DFT results

Task: estimate the vdW-DF2 result for the (11-20) surface of Ga3Al2P2Sb3 in R3m (8.3 Å film) (remark: doubtful: it includes the strain energy of another functional's geometry).
Answer: surface formation energy 0.41 J/m^2

Task: estimate the BLYP result for the tetragonal PdIr₂Si₂(100) surface in P4/mbm, #127 (film thickness 7.0 Å) (remark: doubtful: it includes the strain energy of another functional's geometry).
Answer: surface formation energy 1.51 J/m^2

Task: estimate the PET-MAD-S 1.6 (machine-learned potential) result for the rhombohedral GaTi₂C(112̄0) surface in R3̄m, #166 (film thickness 6.1 Å).
Answer: surface formation energy 2.60 J/m^2

Task: estimate the MACE-MPA-0 (machine-learned potential) result for the tetragonal Pt₂TaMg(110) surface in P4/mmm, #123 (film thickness 10.1 Å).
Answer: surface formation energy 1.70 J/m^2

Task: estimate the HISS result for the (11-20) surface of SrNi2Ge in R-3m (4.1 Å film) (remark: doubtful: it includes the strain energy of another functional's geometry).
Answer: surface formation energy 1.16 J/m^2

Task: estimate the DFT (LDA) result for the (11-20) surface of Al2AsSb in P3m1 (6.3 Å film) (remark: doubtful: it includes the strain energy of another functional's geometry).
Answer: surface formation energy 0.70 J/m^2

Task: estimate the DFT-PBEsol result for the tetragonal SnMg₃Se₄(100) surface in I4̄2m, #121 (film thickness 15.4 Å).
Answer: surface formation energy 0.80 J/m^2

Q: What does PET-OMat-S (machine-learned potential) give for the rhombohedral InZn₂Sr(112̄0) surface in R3m, #160 (film thickness 8.8 Å)?
A: The surface formation energy is 0.57 J/m^2.

Q: What does HSE12s give for the rhombohedral NiPd₂Co₂(112̄0) surface in R3m, #160 (film thickness 6.5 Å) (remark: doubtful: it includes the strain energy of another functional's geometry)?
A: The surface formation energy is 1.24 J/m^2.

Task: estimate the MACE-MPA-0 (machine-learned potential) result for the orthorhombic In₄ZnCa(110) surface in Cmcm, #63 (film thickness 13.0 Å).
Answer: surface formation energy 0.51 J/m^2

Q: What does DFT-PBEsol give for the trigonal Ga₂ZnAu₂La(101̄0) surface in P3̄m1, #164 (film thickness 11.4 Å)?
A: The surface formation energy is 1.25 J/m^2.

Task: estimate the DFT-PBEsol result for the hcp tin(112̄0) surface in P6₃/mmc, #194 (film thickness 11.8 Å).
Answer: surface formation energy 0.49 J/m^2
Measurements on Sn (I41/amd) find a mean surface energy of 0.673 J/m² (at melting point, in vacuum, zero creep).

Q: What does PET-MAD-S 1.6 (machine-learned potential) give for the monoclinic TiTl₂Cl₂Br₄(110) surface in C2/m, #12 (film thickness 11.5 Å)?
A: The surface formation energy is 0.06 J/m^2.

Task: estimate the SOGGA result for the (001) surface of CoCr2Se4 in C2/m (16.3 Å film) (remark: doubtful: it includes the strain energy of another functional's geometry).
Answer: surface formation energy 1.34 J/m^2

Task: estimate the PET-MAD-S 1.6 (machine-learned potential) result for the tetragonal Ga₂InPtLa(100) surface in P4/nmm, #129 (film thickness 4.4 Å).
Answer: surface formation energy 1.04 J/m^2

Task: estimate the DFT-r2SCAN result for the tetragonal WSi₂C₃(100) surface in I4̄m2, #119 (film thickness 9.3 Å).
Answer: surface formation energy 1.73 J/m^2

Task: estimate the r2SCAN+rVV10 result for the tetragonal CuNi₂Ti(110) surface in P4/mmm, #123 (film thickness 8.6 Å).
Answer: surface formation energy 2.06 J/m^2

Task: estimate the DFT-r2SCAN result for the rhombohedral RhCaSb₂(112̄0) surface in R3m, #160 (film thickness 8.5 Å).
Answer: surface formation energy 0.74 J/m^2

Task: estimate the DFT (LDA) result for the tetragonal InPtMg(100) surface in I4mm, #107 (film thickness 12.1 Å) (remark: doubtful: it includes the strain energy of another functional's geometry).
Answer: surface formation energy 1.37 J/m^2

Q: What does mBEEF give for the monoclinic Ge₃SiC₄(010) surface in Cm, #8 (film thickness 6.5 Å) (remark: doubtful: it includes the strain energy of another functional's geometry)?
A: The surface formation energy is 0.94 J/m^2.

Q: What does r2SCAN+D3(BJ) give for the tetragonal AlPtRuTi(110) surface in P4mm, #99 (film thickness 6.6 Å)?
A: The surface formation energy is 2.18 J/m^2.

Task: estimate the PET-OMat-S (machine-learned potential) result for the (100) surface of AgAlS2 in Pna21 (6.6 Å film).
Answer: surface formation energy 0.21 J/m^2

Q: What does HISS give for the (11-20) surface of Zr2Pd3NiAl2 in P3m1 (6.3 Å film) (remark: doubtful: it includes the strain energy of another functional's geometry)?
A: The surface formation energy is 1.99 J/m^2.

Task: estimate the vdW-DF result for the PbZr₂C MAX phase(112̄0) surface (film thickness 8.4 Å) (remark: doubtful: it includes the strain energy of another functional's geometry).
Answer: surface formation energy 1.70 J/m^2

Task: estimate the DFT-r2SCAN result for the monoclinic NiRb₄O₄(010) surface in C2/m, #12 (film thickness 6.3 Å).
Answer: surface formation energy 0.41 J/m^2

Q: What does DFT-r2SCAN give for the tetragonal In₂ZnPd₃(101) surface in P4/mmm, #123 (film thickness 6.0 Å)?
A: The surface formation energy is 1.29 J/m^2.

Task: estimate the DFT-HSE06 result for the hexagonal InAuZr(112̄0) surface in P6₃mc, #186 (film thickness 11.4 Å) (remark: doubtful: it includes the strain energy of another functional's geometry).
Answer: surface formation energy 1.66 J/m^2

Q: What does SevenNet-l3i5 (machine-learned potential) give for the (0001) facet of hexagonal Eu (europium) in P6₃/mmc, #194 (film thickness 12.2 Å)?
A: The surface formation energy is 0.22 J/m^2.

Task: estimate the DFT-PBEsol result for the (101) surface of Zr4GaSi in P4/mcc (4.1 Å film).
Answer: surface formation energy 2.02 J/m^2

Q: What does optB88-vdW give for the B19 RhMo(001) surface in Pmma, #51 (film thickness 4.8 Å) (remark: doubtful: it includes the strain energy of another functional's geometry)?
A: The surface formation energy is 2.47 J/m^2.

Q: What does DFT-HSE06 give for the (110) surface of LaScPd2 in P4/mmm (9.5 Å film) (remark: doubtful: it includes the strain energy of another functional's geometry)?
A: The surface formation energy is 0.84 J/m^2.

Task: estimate the r2SCAN+SOC result for the hexagonal OsScGe(101̄0) surface in P6̄2m, #189 (film thickness 6.0 Å) (remark: doubtful: it includes the strain energy of another functional's geometry).
Answer: surface formation energy 2.28 J/m^2